Cu₂ZnSiO₄ (space group C2/m) / MACE-MPA-0 (machine-learned potential) / arithmetic mean of the Voigt and Reuss shear moduli: 53.90 GPa / polycrystalline Young's modulus (Hill): 142.2 GPa / Hill-averaged Poisson ratio: 0.319 / longitudinal sound speed in the polycrystalline material: 6.115 km s⁻¹ / transverse sound velocity vt of the polycrystalline aggregate: 3.151 km s⁻¹ / elastic-constant Debye temperature TD: 474.1 K
CrRu₃ (space group Pm-3m), +2.4% uniaxial strain along [001], other dimensions held / r2SCAN / mean distance to the closest neighbouring atom: 2.648 Å / smallest first-neighbour distance of ruthenium: 2.648 Å / maximum first-shell bond length around ruthenium: 2.680 Å
β-Si₃N₄, -2.4% uniaxial strain along [0001] / PET-OMat-S (machine-learned potential) / strain energy Es: 9.338 meV atom⁻¹ / axial stress under uniaxial loading (tensile positive): -11.98 GPa
C₉H₃BCl₄F₂N₂ (space group P-1), at 1.5 GPa / LDA / average electron effective mass: 2.65 m0
Sr₂TeI₂ (space group P-3m1) / rev-vdW-DF2 / hole effective mass (harmonic mean over directions): 0.623 m0 / arithmetic mean of the Voigt and Reuss shear moduli: 8.80 GPa / polycrystalline Young's modulus (Hill): 22.43 GPa / elastic constant C11: 34.32 GPa / elastic constant C12: 11.41 GPa
D019 Ti₃In (space group P6₃/mmc) / PET-OMat-S (machine-learned potential) / atomic volume: 18.2 Å^3/atom
La₆GeSb₂ (space group Amm2) / HSE06 (remark: doubtful: it includes the strain energy of another functional's geometry) / formation energy from the elements: -0.93 eV per atom
Ni₅Ag₂Sb (space group I4/mmm) / MACE-MPA-0 (machine-learned potential) (remark: without LO-TO splitting) / highest phonon wavenumber at q = 0 (without LO–TO splitting): 210 cm^-1
CrRh₂Te₄ (space group C2/m), -1% biaxial strain in the (100) plane / r2SCAN / density of electronic states g(E) within roughly 0.2 eV on either side of the Fermi level: 0.447 states/eV per atom / spin polarization around the Fermi energy: 9.75 % / largest local magnetic moment (spin contribution): 3.431 μB
Fe2PdMn6 (space group C2/m) / PBEsol (remark: not the ground state; doubtful) / smallest first-neighbour distance of manganese: 2.373 Å / maximum first-shell bond length around manganese: 2.775 Å
MoRu₅ (space group Cmmm), at 3 GPa / r2SCAN / atomic volume: 13.8 Å^3/atom
Sc5SiSe4S (space group C2/m) / r2SCAN / smallest first-neighbour distance of silicon: 2.645 Å / maximum first-shell bond length around silicon: 2.725 Å
VCl₃ (space group C2/c), at 2 GPa / rev-vdW-DF2 / net magnetization: 0.50 μB/atom
Ta₂S₅ (space group C2/c) / MACE-MPA-0 (machine-learned potential) / lowest optical-branch frequency at the BZ center (negative for an imaginary mode): 57.64 cm^-1
GdAu₂Li (space group Fm-3m) / PBEsol / cell length a: 6.818 Å / calculated density: 11.70 g/cm^3 / mean distance to the closest neighbouring atom: 2.952 Å
Y₆IrO₁₂ (space group R-3) / PBEsol / largest local magnetic moment (spin contribution): 1.545 μB